Compound	System	Theory	Remark	Average Cd nearest-neighbor distance [angstrom]	Displacement of the Cd atom from its ideal lattice site [angstrom]	Average nearest-neighbor distance of the replaced atom in the undoped crystal [angstrom]
SiGe (F-43m) with Cd replacing 3.12% of the Ge atoms (7.3×10²⁰ cm⁻³)	ordered alloy, periodic neutral dopants on -43m-symmetry sites, pristine r2SCAN cell	r2SCAN	not checked against measurements	2.500	0.00	2.402